First-principles data

Calculations on an O atom (bonded to 2 In, 1 Ga and 1 Zn; 3.82 Å from the defect) at an O vacancy (charge +2; the missing O was bonded to 2 In, 1 Ga and 1 Zn; nearest metals Zn at 1.9 Å, Ga at 2.0 Å, In at 2.3 Å, In at 3.1 Å and In at 3.6 Å) in low-density amorphous InGaZnO4 (5.24 g/cm³) with r2SCAN (remark: not checked against measurements; a learned potential made the glass; includes a lasting rearrangement of the glass; without the cell's charged background, about 0.2 eV higher per unit of positive charge; with the core hole its sign may differ) yield an O 1s BE shift (initial state only) vs. mean O BE of the defect-free film of 0.35 eV and an initial-state chemical shift of the O 1s XPS binding energy from the same atom's defect-free value of 0.46 eV.